Calculated properties

compound & space group & case & theory & remark & result \\
\hline
SrO termination of the clean tetragonal SrTiO$_3$(001) surface & - & etch step CHF3(g) → CHF2 (on 1 O and 2 Sr) + F (on 4 Sr and 1 Ti) (CHF3 breaking its C-F bond), surface area of 1.21 nm² per cell & ωB97M-V//r2SCAN+rVV10 & not checked against measurements & energy of reaction, separated reactants to product -3.13 eV \\
SiH$_4$ on bare low-quartz SiO$_2$(0001) with siloxane bridges & - & undissociated, 0.70 molecules/nm² & RPA+rSE@PBEsol//r2SCAN+rVV10 & not checked against measurements & energy of adsorption, negative when adsorption is favorable -0.16 eV \\
O adsorbed on clean TiN(100), coverage 22.4 nm⁻² & - & removal of one surface atom as Ti(g), surface area of 0.71 nm² per cell & r2SCAN+rVV10 & not checked against measurements; a rebuilt layer, which a real surface needn't reach; an upper bound; the slab may be too thin & removal energy of the most easily removed site found, with surface species providing any ligands 10.06 eV \\
gas-phase dissociation Si(NEt2)2 → Si(NEt2) + NEt2 & - & - & r2SCAN-D4//ωB97X-D3(BJ) & not checked against measurements & bond strength (BDE, 0 K) 3.18 eV \\
Cl(ads) on WSi$_2$(112) (tetragonal, Si termination, Si precoverage 14.5 nm⁻²) & - & in-plane cell area 1.24 nm² & r2SCAN+rVV10//rev-vdW-DF2 & the same calculation in rev-vdW-DF2 missed its lab check on clean surfaces; the surface itself rearranges; the search may have missed a lower arrangement of the layer & E$_{ad}$ (negative = bound) -3.91 eV; change in adsorbate binding energy from the clean surface (positive = weakened, negative = strengthened) 0.02 eV \\
short-circuited NiAl(001)/AlN(0001)/NiAl(001) capacitor with a wurtzite film and Al-terminated electrodes & - & 8-cation-plane slab, NiAl in the CsCl structure epitaxially strained to the slab, atomically abrupt contacts, no domain walls & PBEsol on r2SCAN+rVV10 geometries & not checked against measurements; the electrode is strained by up to 6.0% & out-of-plane electric field E$_{film}$ (negative if opposed to the polarization P) 4.9 MV/cm \\
a-HfO$_2$/a-In$_3$GaZn$_2$O$_8$ stack & - & O atom (bonded to 3 Hf at 2.08 to 2.17 Å; 0.8 Å into the amorphous HfO2 from the interface) in a stack & HSE06 hybrid DFT & one small model of the interface & ground-state O partial charge from intrinsic atomic orbitals -0.78 e \\
bare amorphous InGaZnO4 & - & surface Zn atom (bonded to 3 O, and to Cl of the adsorbate; 1.7 Å below the adsorbate-free surface's top heavy atom) beside intact adsorbed Si2Cl6, coverage 0.86 per nm² & r2SCAN ΔSCF on r2SCAN+rVV10 geometries & its lab check passed, but had no case like this; one small patch, and a learned potential made the glass; at best metastable, as a reacted form is lower & XPS chemical shift of Zn 2p3/2 from the substrate component 0.48 eV; initial-state contribution to the Zn 2p3/2 core-level shift relative to the substrate peak 0.46 eV; final-state term of ΔE$_B$(Zn 2p3/2) relative to the substrate peak 0.02 eV \\
LaZn$_2$ & Imma, #74 & r2SCAN-optimized geometry with lattice parameters a < c < b & PBEsol + Boltzmann transport with a constant mean free path & not checked against measurements & transverse orbital magnetoresistance Δρ/ρ at Bλ = 100 T nm (averaged over three axes) 2.7 %; transverse orbital magnetoresistance Δρ/ρ at Bλ = 1000 T nm (averaged over three axes) 59 %; longitudinal orbital MR (three-axis average, field × mean free path = 100 T nm) 1.5 %; longitudinal orbital MR (three-axis average, field × mean free path = 1000 T nm) 30 % \\
Si & - & N at a substitutional site next to N at a substitutional site, most stable geometry for each charge state & r2SCAN meta-GGA & - & P$_{min}$ (q = 0), lowest principal value of the elastic dipole tensor P$_{ij}$ (P > 0 for expansion) -34.7 eV; middle principal value of the elastic dipole tensor P$_{ij}$ at q = 0 (positive = expands the crystal) -34.7 eV; elastic dipole tensor, max. principal value (q = 0, > 0 for expansion) -2.3 eV \\
amorphous Ta$_2$O$_5$ with 4.7 OH/nm² & - & H2 adsorbed on a full inhibitor layer of acetic acid (bound by AcOH + OH* → C2H3O2* + H2O; 3.9 per nm²), A = 1.27 nm² per cell & r2SCAN+rVV10 & this method missed its lab check on layers' densities and losses; one patch of a glass that a learned potential made; the reference surface relaxed to a lower form; the slab has a lower form & molecular E$_{ads}$, negative for exothermic adsorption -0.08 eV \\
wurtzite AlN alloyed with Er at 50% of the cation sites & - & unstressed single-domain crystal, disorder represented by a single Al$_{24}$Er$_{24}$N$_{48}$ quasirandom cell & r2SCAN meta-GGA & not checked against measurements & piezoelectric coefficient e$_{33}$ 2.53 C m⁻²; piezoelectric coefficient e$_{31}$ -0.70 C m⁻²; piezoelectric coefficient e$_{15}$ -0.23 C m⁻²; e$_{31}$,f -2.41 C m⁻² \\
freestanding (111)-oriented monoclinic HfO$_2$ (P21/c) thin film with a thickness of 3 cation layers & - & adsorbate density 4 H$_2$O/49 Å² on each face & r2SCAN+rVV10 & not checked against measurements & relative change in interlayer spacing from the bulk value for cation layers 1 and 2 (layer 1 at the surface, mean of the two faces) 0.3 % \\
beta-CSi & - & Ga in an interstitial position, most stable configuration on the diffusion path & GGA-PBEsol & a rival form or path lies close; not checked against measurements & lowest diagonal component of the elastic dipole tensor in its principal axes, for charge state +3 and a Fermi level at the valence band edge (positive if it swells the crystal) 17.3 eV; second-largest principal value of the elastic dipole tensor P$_{ij}$ at q = +3 with the Fermi level at the valence band edge (positive sign for expansion) 17.7 eV; P$_1$ in the +3 charge state for E$_F$ = E$_v$ (elastic dipole principal values ordered P$_1$ ≥ P$_2$ ≥ P$_3$, positive for dilatation of the crystal) 18.7 eV \\
O-doped Σ7 (21-30)[0001] symmetric tilt grain boundary of hcp Ru & - & 0.61 nm² per solute atom & r2SCAN meta-GGA & this method missed its lab check & segregation energy from interstitial solution in bulk ruthenium to the energetically most favourable site (negative if bound) -2.05 eV \\
the reaction C2H2* + O* → CHC* + OH* on Ir(111) & - & - & harmonic transition-state theory on r2SCAN+rVV10//rev-vdW-DF2 & the same calculation in rev-vdW-DF2 missed its lab check on barriers & log10(k$_f$/s⁻¹) at 200 °C, per site at unit coverages -4.8; log10(k$_f$/s⁻¹) at 300 °C, per site at unit coverages -1.6; log10(k$_f$/s⁻¹) at 400 °C, per site at unit coverages 0.6; 300 °C reverse rate constant per site at unit coverages, log10(k/s⁻¹) 4.1 \\
a-InGaZnO (In:Ga:Zn = 1:3:6) & - & O atom (bonded to 1 In, 1 Ga and 2 Zn; 3.99 Å from the defect) at interstitial H (charge +1; as a hydroxyl; nearest metals Zn at 2.4 Å, Zn at 2.5 Å, Zn at 2.7 Å, Ga at 2.9 Å and In at 2.9 Å) & r2SCAN meta-GGA & such values missed their lab check; a learned potential made the glass & C_Q(¹⁷O) -3.19 MHz; quadrupolar asymmetry parameter η$_Q$ 0.27 \\
O vacancy near the interface of m-HfO$_2$(001) on a-SiO$_2$ & - & 6.0 Å into the amorphous SiO2 from interface 1, total charge 0, reaction: Si-Si + H2 → Si-H + H-Si & RPBE & one path at one site in one model; an end point may not be fully relaxed; the path dips below its start; the reactants have a lower arrangement; not checked against measurements & relative energy of the initial state (zero: separated neutral site and H$_2$ gas molecule) 0.38 eV \\
gas-phase dissociative electron attachment e⁻ + RhCp(py) → Rh(py) + Cp⁻ & - & py: pyridine & r2SCAN-D4//ωB97X-D3(BJ) & not checked against measurements & thermochemical threshold at 0 K 2.15 eV \\
amorphous In-Ga-Zn oxide (In:Ga:Zn = 2:1:1) & - & Ga atom (bonded to 5 O; 2.62 Å from the defect) at an O vacancy holding two H (charge +2; as one H on metal and a hydroxyl; the missing O was bonded to 2 Ga and 1 Zn; nearest metals Ga at 1.8 Å, Ga at 1.9 Å, Zn at 2.1 Å, Ga at 2.5 Å and Ga at 3.7 Å) & r2SCAN meta-GGA & not checked against measurements; a learned potential made the glass; without the cell's charged background, about 0.2 eV higher per unit of positive charge; with the core hole its sign may differ & initial-state Ga 1s core-level shift (CLS) from the mean Ga binding energy in the defect-free film 0.17 eV; initial-state contribution to the Ga 1s binding energy shift, referenced to the same atom with no defect present 0.04 eV \\
scandium-doped tetragonal Hf$_{0.5}$Zr$_{0.5}$O$_2$ (P42/nmc), 6.25% of cation sites, with O vacancies on 1.56% (compensating) plus 1.56% (uncompensated) of O sites & - & 0 GPa, Hf$_{15}$Zr$_{15}$Sc$_2$O$_{62}$ quasirandom supercell, single configuration & HSE06 on r2SCAN+rVV10 geometries & not checked against measurements & calculated band gap (counting any defect levels) 2.17 eV \\
gas-phase dissociative electron attachment e⁻ + SnH3Ph → SnH3⁻ + Ph & - & - & PBE0-D3(BJ)//ωB97X-D3(BJ) & not checked against measurements & thermochemical threshold at 0 K 1.36 eV \\
gaseous Cr(tfac)3 & - & tfac: trifluoroacetylacetonato & PBE0-D3(BJ) & - & Cr-O bond length (central atom to ligand) 1.970 Å; IAO atomic charge at the Cr centre 1.52 e; atoms-in-molecules (AIM) charge of the central Cr atom 1.97 e \\
non-crystalline In-Ga oxide of metal composition In:Ga = 1:1 & - & O atom (bonded to 2 In and 2 Ga; to 1 In and 2 Ga without the defect; 2.35 Å from the defect) at interstitial H (charge -1; as H on metal; nearest metals Ga at 1.7 Å, In at 2.0 Å, Ga at 3.3 Å, In at 3.3 Å and In at 3.4 Å) & LAK on r2SCAN geometries & such values missed their lab check; a learned potential made the glass; usually not the lowest form at this charge & C_Q(¹⁷O) 2.75 MHz \\
carbon–zinc neutral-atom pair in isolation & - & most stable electronic state found, E = 0 for the dissociated atoms & scalar-relativistic CCSD(T) & not checked against measurements & interaction energy at a separation of 0.4 Å 735.7 eV; interaction energy at a separation of 0.45 Å 529.4 eV; interaction energy at a separation of 0.5 Å 377.8 eV; interaction energy at a separation of 0.6 Å 200.9 eV; interaction energy at a separation of 0.7 Å 114.6 eV; interaction energy at a separation of 0.8 Å 69.38 eV \\
B2H6 adsorbed on W(110), with half a layer of O in threefold hollows (2×1) & - & coverage 0.88 per nm², intact & r2SCAN+rVV10 & at best metastable, as a reacted form is lower in r2SCAN+rVV10 & min. d(H–W), adsorbate H to surface W 2.12 Å; largest B-H bond length change upon adsorption 0.040 Å \\
gaseous Co(PF3)2 & - & name: bis(trifluorophosphine)cobalt & ωB97X-D3(BJ) & - & zero-point energy 0.564 eV \\
vanadium–zirconium neutral-atom pair in isolation & - & most stable electronic state found, E = 0 for the dissociated atoms & scalar-relativistic Hartree-Fock & not checked against measurements & interaction energy at a separation of 1.2 Å 46.87 eV; interaction energy at a separation of 1.3 Å 30.28 eV; interaction energy at a separation of 1.4 Å 19.66 eV; interaction energy at a separation of 1.5 Å 13.15 eV; interaction energy at a separation of 1.6 Å 9.082 eV; interaction energy at a separation of 1.8 Å 4.653 eV \\
clean NiAl(110) & - & surface Al atom (bonded to 6 Ni and 2 Al, and to C and Al of the adsorbate; 0.3 Å above the adsorbate-free surface's top heavy atom) beside intact adsorbed AlMe3, adsorbed at a surface density of 1.08 × 10¹⁴ per cm² & r2SCAN ΔSCF on r2SCAN+rVV10 geometries & its lab check passed, but had no case like this; its calibration, in a metal, may not carry over & binding energy E$_b$ of the aluminum 2p3/2 level with respect to the Fermi energy after calibration to one experimental line 72.69 eV \\
CH3C(O)CHCCH2 adsorbed on Mo(321) & - & - & detailed balance with unit sticking on optB88-vdW//rev-vdW-DF2 & the same calculation in rev-vdW-DF2 missed its lab check on binding energies & log10(k$_{des}$/s⁻¹) at 200 °C -27.5; log10(k$_{des}$/s⁻¹) at 300 °C -19.2; log10(k$_{des}$/s⁻¹) at 400 °C -13.4 \\
trivalent silicon defect bonded to three oxygen atoms near the SiO$_2$/Si(001) interface in model 2 & - & 2.6 Å deep in a-SiO$_2$, measured from interface 1 & HSE06 hybrid DFT & one site in one model; its depth differs with its charge; this method missed its lab check & effective correlation energy U_eff at charge state 0 1.49 eV \\
InGaZnO$_4$ in the R3m structure with 11.1% Ti occupancy of the In positions (dopant density 1.4×10²¹ cm⁻³) & - & Ga and Zn ordered into separate layers, periodic impurities in the neutral charge state, lattice vectors from r2SCAN before doping, SOC off & LAK on r2SCAN geometries & not checked against measurements; its carriers are neither clearly free nor bound & projection of the CBM state onto Ti 1.6 %; E$_c$(minority spin) − E$_c$(majority spin) 0.016 eV \\